Simulation summary

## AlN, Al-site Si next to Al-site Y, charge 0, spin 1/2, about C1 symmetry, nucleus: Y with 5 N at 2.15 to 2.92 Å, part of the defect, 2.96 Å from the atom with the most spin
DD-PBE0 on HSE06 geometries results
remark: the isotropic part lacks core polarization
isotropic hyperfine constant a of yttrium-89: -28.4 MHz
A_dip(⁸⁹Y) (A∥ = A_iso + 2A_dip): -10.2 MHz

## amorphous InGaZnO4 with 6.9 OH per nm², band of the O-H stretch of OH bonded to Ga (one mode per cell) at the reacting site after the step O-H* + O-ZnEt* → (O)2Zn* + C2H6 (earlier: ZnEt2 binds at O-H and loses Et as C2H6), 1.2 nm² cell
DFT (PBEsol) results
remark: such values missed their lab check in r2SCAN+rVV10; one small patch, and a learned potential made the glass; the product may have lower forms
harmonic wavenumber: 3710 cm⁻¹

## rutile SnO2, Sn-site Zn, charge +1, spin 3/2, about Cs symmetry, nucleus: Sn with 6 O at 2.03 to 2.07 Å, 4.71 Å from the atom with the most spin, mean of 2 alike
r2SCAN on HSE06 geometries results
remark: a lower, rearranged state exists
net unpaired spin inside the atomic Voronoi polyhedron: -0.001 electrons

## amorphous In-Ga-Zn oxide (In:Ga:Zn = 2:1:3), In atom (bonded to 6 O; 3.79 Å from the defect) at an O vacancy holding one H (charge -1; as H on metal; the missing O was bonded to 1 In, 1 Ga and 1 Zn; nearest metals Zn at 1.7 Å, Ga at 1.7 Å, In at 2.3 Å, In at 2.8 Å and Zn at 3.2 Å)
HSE06 on r2SCAN geometries results
remark: such values missed their lab check, which had only other elements; a learned potential made the glass; it may ionize in a larger cell; metals trap two of the electrons, and in HSE06 such forms are almost never as stable as charge +1; the sign means little, as η is near 1
¹¹⁵In quadrupolar coupling constant C_Q: 226 MHz

## bare m-HfO2(001) surface, C atom (bonded to 3 H and In, and to Hf of the surface) of intact adsorbed InMe3, coverage 0.95 per nm²
PBEsol ΔSCF on r2SCAN+rVV10 geometries results
remark: not checked against measurements; the surface is metastable, as it has a lower form
C 1s binding energy shift with respect to C bound to 3 H and one In in gaseous trimethylindium: -0.47 eV

## bare monoclinic ZrO2(-111), surface Zr atom (bonded to 6 O, and to I of the adsorbate; 1.4 Å below the adsorbate-free surface's top heavy atom; one of 4 alike) beside reacted TiI4 (split into I3Ti (on O and Zr) and I (on Zr)), coverage 0.75 per nm²
r2SCAN ΔSCF on r2SCAN+rVV10 geometries results
remark: its lab check passed, but had no case like this; its calibration, in a metal, may not carry over; other products may be lower; less sure for a transition metal in a compound
Zr 3d5/2 BE (vs. E_vac of the adsorbate-free surface, one-point calibration to experiment): 186.77 eV

## GaP(001) in its 2×4 mixed-dimer structure, otherwise bare, reaction C2H5* + H* → C2H6(g) (recombinative desorption) at the two atoms of one dimer (Ga-C2H5 and P-H), 2.36 nm² cell
transition-state theory on rev-vdW-DF2//r2SCAN+rVV10 results
remark: r2SCAN+rVV10 missed its lab check on barriers; a higher saddle may lie on the way; the surface rearranged as it relaxed
common logarithm of the barrier-crossing rate coefficient in s⁻¹ at 400 °C: 2.0
common logarithm of the barrier-crossing rate coefficient in s⁻¹ at 550 °C: 4.0
common logarithm of the barrier-crossing rate coefficient in s⁻¹ at 700 °C: 5.4

## trivalent Ge center back-bonded to two Ge atoms and one O atom near the Ge(001)/Al2O3 interface, 0.3 Å into the Ge from interface 2, the lower (001) face of Ge against Al2O3, total charge 0, reaction: Ge-H + H′2 → Ge-H′ + HH′
RPBE results
remark: one path at one site in one model; more than one step, with one saddle converged; not checked against measurements
energy of the transition state with respect to a lone neutral passivated site and a free H2 molecule: 2.26 eV

## GaSb, Ga-site Ti, in its lowest form at each charge
HSE06 hybrid DFT results
remark: not checked against measurements
relaxation volume in charge state 0: 8.0 Å3
lowest (most negative or least positive) strain derivative of the formation energy among defect orientations, (001) biaxial tension, q = 0: -40 meV/%
biaxial strain coefficient of the defect formation energy ((001) plane, tensile positive), highest value over all orientations, charge state 0: -13 meV/%
strain derivative of the defect formation energy for uniaxial stress along [110] (tensile strain positive), charge state 0, minimum over defect orientations: -19 meV/%
strain derivative of the defect formation energy for uniaxial stress along [110] (tensile strain positive), charge state 0, maximum over defect orientations: -6 meV/%

## the aqueous cleavage of the Si-O bond of SiF3-OSiH3 (a cluster model of SiO2) by HF, 2 further explicit waters, etchant at 1 mol/L, associative path
r2SCAN-D4/SMD//B3LYP-D4 results
remark: this method missed its lab check; the change with temperature is unreliable
base-10 logarithm of the per-bond Eyring rate in s⁻¹ at 80 °C and an etchant concentration of 1 mol L⁻¹: 5.7

## an extra H atom in amorphous TaC, in one cell, at the most stable site, with nearby atoms Ta 1.93, Ta 2.00, Ta 2.05 Å away
r2SCAN meta-GGA results
remark: a learned potential made the glass
Bader charge on H: -0.62 e
rough estimate of the partial volume of hydrogen: 3.1 Å3
max. host atom displacement (Ta moves most): 0.25 Å

## a-InGaZnO (In:Ga:Zn = 2:1:2), 12 non-hydroxyl O atoms (those within 4 Å of the defect) at interstitial H (charge +1; as a hydroxyl; nearest metals Zn at 2.5 Å, In at 2.7 Å, Zn at 2.7 Å, In at 2.8 Å and In at 3.5 Å)
r2SCAN meta-GGA results
remark: not checked against measurements; a learned potential made the glass; includes a lasting rearrangement of the glass; without the cell's charged background, about 0.2 eV higher per unit of positive charge
mean O 1s binding energy shift in the initial-state approximation, relative to the same atoms without the defect: 0.04 eV